DFT results

bcc Fe in Im-3m, (110) surface, 5.9 Å film; PET-OMat-S (machine-learned potential); surface energy γ 2.59 J/m^2; vs measured: Fe (Im-3m): mean surface energy = 2 J/m² (rounded value)
Li2 Ra1 S4 Si1 in #121, (1 0 0) facet, 9.9 Å film; r2SCAN; surface energy γ 0.50 J/m^2
F3 In2 in #12, (0 1 0) facet, 8.6 Å film; HSE06; surface energy γ 0.20 J/m^2
Cu1 Lu1 Si1 in #194, (11-20) facet, 6.1 Å film; N12 (remark: doubtful: it includes the strain energy of another functional's geometry); surface energy γ 2.00 J/m^2
Au1 Br3 K1 in #12, (1 0 0) facet, 5.4 Å film; r2SCAN; surface energy γ 0.16 J/m^2
Cd2 Mg1 S1 Se2 in #71, (0 0 1) facet, 11.7 Å film; PET-OMat-S (machine-learned potential); surface energy γ 0.41 J/m^2
Nb1 O4 V1 in #88, (0 0 1) facet, 10.1 Å film; HSE06 (remark: doubtful: it includes the strain energy of another functional's geometry); surface energy γ 0.16 J/m^2
MgY3N in R-3c, (10-10) surface, 5.9 Å film; SevenNet-l3i5 (machine-learned potential) (remark: doubtful); surface energy γ 0.82 J/m^2